Computed values

Crystal; System; Theory; Remark; Sphere-projected s population difference for the same atom (defective minus defect-free)
amorphous InZnO_x (In/Zn = 1/2); "In atom (with a share of the trapped electrons; neighbours O at 2.15, 2.21, 2.28, 2.31 and 2.34 Å; nearest metal Zn at 2.74 Å; 1.95 Å from the defect) at an O vacancy (charge 0; the missing O was bonded to 3 In and 2 Zn; nearest metals Zn at 1.6 Å, In at 1.9 Å, In at 2.4 Å, Zn at 2.4 Å and In at 2.7 Å)"; r2SCAN meta-GGA; "a learned potential made the glass; includes a lasting rearrangement of the glass"; 0.10
amorphous In-Ga-Zn-O (In:Ga:Zn = 1:2:1); "Ga atom (with a share of the trapped electrons; neighbours O at 1.89, 1.95 and 1.96 Å; nearest metal Ga at 2.49 Å; 2.61 Å from the defect) at interstitial H (charge -1; as a hydroxyl; nearest metals Zn at 2.3 Å, Ga at 2.6 Å, In at 2.7 Å, In at 2.7 Å and In at 2.8 Å)"; r2SCAN meta-GGA; "a learned potential made the glass; metals trap two of the electrons, and in HSE06 such forms are almost never as stable as charge +1; includes a lasting rearrangement of the glass"; 0.13